Formula & Symmetry & System & Method & Remark & Result \\
\hline
AgCuIn2Se4 & I-4 & (100) slab & r2SCAN+rVV10 & perhaps lowered by a distortion & surface energy 0.9 J/m² \\
BaThN2 & P63/mmc & - & GGA-PBEsol & - & E_f -1.3 eV/atom \\
Li3BiS3 & R-3 & - & r²SCAN & - & elastic shear modulus 26 GPa; Young's modulus E 65 GPa \\
lead(II) tellurite & P41 & - & HSE & - & calculated energy band gap 3.7 eV \\
AcAu3 & P63/mmc & - & r²SCAN & - & elastic shear modulus 26 GPa; Young's modulus E 70 GPa \\
Mn3Sn2 & Pnma & - & r2SCAN, for the best-conducting or the mean polarisation & above a zero of ε1 at 3.09 eV that is too damped to count & lowest plasmon energy (best-conducting or mean polarization) 14.92 eV \\
RaSiO3 & Pm-3m & - & G0W0 with spin-orbit coupling & - & calculated energy band gap 2.2 eV \\
SrZn2O3 & Immm & - & r²SCAN & without LO-TO splitting & highest Γ-point phonon frequency 585 cm⁻¹ \\
In3VO6 & Ia-3 & temperature: 300 & Boltzmann equation in r2SCAN+U & without scattering by spins & orientation-averaged phonon thermal conductivity at T = 300 K from r²SCAN+U Boltzmann transport calculations 2.06 W/mK; lattice thermal conductivity along the least conductive direction at 300 K (r2SCAN+U) 2.06 W/mK; κ_lat anisotropy (most conductive over least conductive direction) at T = 300 K calculated with r2SCAN+U 1 \\
Hf2Ga & I4/mcm & (112) surface & r²SCAN & - & surface energy 2.0 J/m² \\
La3AgSnS7 & P63 & - & r2SCAN+rVV10 & - & bulk elastic modulus 64 GPa \\
Ga6Se7 & P21/m & - & r²SCAN & - & average volume per atom 24 Å^3/atom \\